Calculated properties

When LiFePO4 (Cmcm) is calculated with r²SCAN+U, the hole effective mass along the a axis is 4.8 mₑ and the hole effective mass along [001] is 10 mₑ.

We ran r²SCAN+U+rVV10 on VSn2F6 (C2/m) and found that its hole effective mass along b is 5.2 mₑ, its hole effective mass m_h* at 13° from [001] is 11 mₑ and its hole effective mass at 13 degrees from the direction perpendicular to the bc plane is 27 mₑ.

When CrCdKF6 (P-31c) is calculated with r²SCAN+U, the effective mass of holes in the a–b plane is 40 mₑ.

When Cs5InP4Se12 (P4_2/m) is calculated with r²SCAN+rVV10, the effective mass of holes in the a–b plane is 6.6 mₑ and the hole effective mass along [001] is 0.71 mₑ.